Calculated properties

formation of [TiO(CH4N2O)(OH)2(H2O)2] and H2O from [Ti(OH)4(H2O)2] and CH4N2O in aqueous solution, ligand, in any protonation state: urea by r²SCAN-D4/SMD//B3LYP-D4 with 12 explicit outer waters (remark: not checked against measurements, and ωB97M-V/SMD's mean absolute error on binding constants is 1.8 log units) -> log K value for the reaction at 25 °C 2.3
free pair of neutral oxygen and antimony atoms, head-on impact, CM-frame energies, lowest electronic state obtained by scalar-relativistic MP2 (remark: not checked against measurements) -> turning-point distance for a collision energy of 1 eV 1.445 Å, turning-point distance for a collision energy of 3 eV 1.402 Å, turning-point distance for a collision energy of 10 eV 1.299 Å, turning-point distance for a collision energy of 30 eV 1.146 Å, turning-point distance for a collision energy of 100 eV 0.918 Å, turning-point distance for a collision energy of 300 eV 0.685 Å
gaseous OsF, name: osmium monofluoride by ωB97X-D3(BJ) -> Hirshfeld charge on Os 0.18 e, Hirshfeld charge on F -0.18 e, Hirshfeld spin population ρ_spin(Os) 2.83, Hirshfeld spin population ρ_spin(F) 0.17
IrSi(001) slab (space group Pnma), outer planes as cut: Ir/Si/Si/Ir at depths of 0.0/0.9/1.7/2.6 Å, axes: 5.6 × 3.3 × 6.3 Å by RPBE//rev-vdW-DF2 (remark: not checked against measurements) -> specific surface energy 2.5 J m⁻²
amorphous ternary oxide containing indium and gallium in a mole ratio of 1 to 5, Ga atom (bonded to 6 O; 3.61 Å from the defect) at an O vacancy (charge +2; the missing O was bonded to 1 In and 3 Ga; nearest metals In at 2.0 Å, Ga at 2.2 Å, Ga at 2.4 Å, Ga at 2.8 Å and Ga at 3.3 Å) by HSE06 on r²SCAN geometries (remark: such values missed their lab check; a learned potential made the glass; includes a lasting rearrangement of the glass) -> ⁷¹Ga C_Q 15.3 MHz
amorphous Ta2O5 with 4.7 OH per 100 Å² of surface, tetrakis(ethylmethylamido)hafnium adsorbed, 1.27 nm² surface unit cell, gas-phase pressure of 10 Pa by transition-state theory on HSE06-D3(BJ)//r²SCAN+rVV10 (remark: not checked against measurements; crowded by its periodic images; one patch of a glass that a learned potential made; the slab has a lower form) -> log10(equilibrium coverage) of the molecularly adsorbed species at 250 °C, as a fraction of sites and with reactions neglected 0.0
β-ZrF4(100) surface, reaction Zr* + 4 F* + 4 SiH4(g) → Zr vacancy + ZrH4(g) + 4 SiH3F(g) at a top Zr atom (originally bonded to 6 F), surface unit cell of 1.54 nm² by ωB97M-V//r²SCAN+rVV10 (remark: r2SCAN+rVV10 missed its lab check on which materials etch) -> overall ΔE per removed atom 8.26 eV
cubic diamond (C), S_C, q = +2, without phonon-carrier scattering by PBEsol (partly with r²SCAN force constants) + T-matrix and Boltzmann transport (remark: the same calculation in r2SCAN missed its lab check on dopants that give free carriers; from a small supercell, whose images affect the defect strongly) -> defect concentration giving Δκ_L/κ_L,0 = −10% at room temperature 3.2e+18 cm^-3, defect concentration giving Δκ_L/κ_L,0 = −50% at room temperature 5.9e+19 cm^-3
CH3NH2 adsorbed on Si/Ti-terminated C54-TiSi2(131) (axes a < b < c) by detailed balance with unit sticking on RPBE//rev-vdW-DF2 (remark: the same calculation in rev-vdW-DF2 missed its lab check on binding energies) -> log₁₀ of the desorption rate coefficient in s⁻¹ at 200 °C 6.0, log₁₀ of the desorption rate coefficient in s⁻¹ at 300 °C 7.7, log₁₀ of the desorption rate coefficient in s⁻¹ at 400 °C 8.9
Ru(CO)(PH3)⁻ + CO dissociation channel of gas-phase Ru(CO)2(PH3)⁻ by ωB97M-V//ωB97X-D3(BJ) (remark: not checked against measurements) -> energy of dissociation at 0 K 1.93 eV
wurtzite-type GaN with lanthanum substituted on 33.3% of the cation sites, (0001) film, in-plane biaxial strain -2%, a single quasi-random Ga32La16N48 configuration by HSE06 on r²SCAN+rVV10 geometries (remark: this method missed its lab check) -> calculated energy band gap (counting any defect levels) 2.3 eV
[AlF(N(CH3)2)3] adsorbed on RuAl(100) terminated by a layer of Al atoms by rev-vdW-DF2 (remark: this method missed its lab check) -> energy of formation from Al(s), CH4(g), NH3(g), HF(g) and H2(g) -0.26 eV
Sc/P co-substituted rutile TiO2 (1 Sc and 1 P per 8 f.u., each replacing one Ti), lowest-energy configuration found, relaxed to zero stress, space group Cm by r²SCAN+rVV10 (remark: not checked against measurements) -> maximum displacement of oxygen atoms from their ideal sites 0.36 Å
amorphous ternary oxide containing indium and zinc in a mole ratio of 1 to 2, Zn atom (neighbours O at 1.91, 1.92 and 1.95 Å; nearest metal In at 2.84 Å; 1.73 Å from the defect) at an O vacancy (charge +1; the missing O was bonded to 2 In and 1 Zn; nearest metals Zn at 1.7 Å, In at 1.8 Å, In at 2.3 Å, In at 3.3 Å and Zn at 3.6 Å) by r2SCAN (remark: a learned potential made the glass; this form is never the stable one in HSE06) -> s-projected atomic spin population (PAW sphere) 0.028 electrons, p-orbital spin population in the atom's PAW sphere 0.048 electrons, net spin of d character in the atom's projector augmented-wave sphere 0.013 electrons
amorphous oxide with a metal composition of In:Ga:Zn = 2:1:1, O atom (bonded to 2 In, 1 Ga and 1 Zn; 2.84 Å from the defect) at an O vacancy (charge 0; the missing O was bonded to 2 In, 1 Ga and 1 Zn; nearest metals Ga at 1.7 Å, In at 2.0 Å, In at 2.2 Å, Zn at 2.2 Å and Zn at 3.1 Å) by r2SCAN (remark: not checked against measurements; a learned potential made the glass; it may ionize in a larger cell; with the core hole its sign may differ) -> O 1s binding energy shift in the initial-state approximation, relative to the O mean in the pristine film -0.05 eV, initial-state ΔBE(O 1s) vs. the same atom without the defect 0.13 eV
reaction TiCpCl2* + AlH(CH3)2Cl* → Ti(CH3)CpCl2* + AlH(CH3)Cl* on Al-terminated Al3Ti(110) by harmonic transition-state theory on rev-vdW-DF2 (remark: this method missed its lab check on barriers; a much lower path may exist) -> log10 of the site-normalized forward rate constant in s⁻¹ at unit coverages, 200 °C -8.7, log10 of the site-normalized forward rate constant in s⁻¹ at unit coverages, 300 °C -4.9, log10 of the site-normalized forward rate constant in s⁻¹ at unit coverages, 400 °C -2.3, base-10 logarithm of the per-site reverse rate constant in s⁻¹ at 300 °C and unit coverages 0.0